| Compound | Space group | System | Functional | ¹⁴N HFC principal value A_ii (lowest in magnitude) [MHz] | ¹⁴N principal hyperfine coupling constant (middle by magnitude) [MHz] | A(¹⁴N) principal value (largest in magnitude) [MHz] | Core-polarization contribution to the ¹⁴N isotropic hyperfine coupling constant [MHz] |
|---|---|---|---|---|---|---|---|
| Al1 N1 | - | Mo at the Al position (Mo_{Al}), charge +2, spin 1/2, about Cs symmetry, nucleus: N with 1 Mo at 1.91 Å and 3 Al at 1.94 to 1.97 Å, 1.91 Å from the atom with the most spin, mean of 2 alike | HSE06 | 4.18 | -4.33 | -4.80 | -1.42 |
| wurtzite GaN | P63mc | Li on Ga's site next to Mn on Ga's site, charge 0, spin 1, about Cs symmetry, nucleus: N with 1 Mn at 1.71 Å, 2 Ga at 2.00 Å and 1 Li at 2.27 Å, 1.71 Å from the atom with the most spin | HSE06 | -0.57 | -2.32 | -8.13 | 2.50 |
| h-BN | P63/mmc | Al on B's site next to O on N's site, at the measured lattice, charge 0, spin 1/2, about Cs symmetry, nucleus: N with 2 B at 1.40 to 1.42 Å and 1 Al at 1.78 Å, 3.66 Å from the atom with the most spin, mean of 2 alike | HSE06 | 2.21 | 2.22 | 3.58 | -0.23 |
| β-Si3N4 | - | Ir at the Si position (Ir_{Si}), charge 0, spin 1/2, about Cs symmetry, nucleus: N with 2 Si at 1.73 Å and 1 Ir at 2.03 Å, 2.03 Å from the atom with the most spin | HSE06 | -2.69 | -3.17 | 5.28 | -2.30 |